Si diffusion along the (11-21)[1-100] symmetric tilt grain boundary in hcp Ru by RPBE (remark: the same calculation in r2SCAN missed its lab check) => excess energy of Si on a substitutional site over the most favorable Si configuration there 0.00 eV, substitutional silicon–ruthenium vacancy pair energy relative to the most stable silicon state there 1.60 eV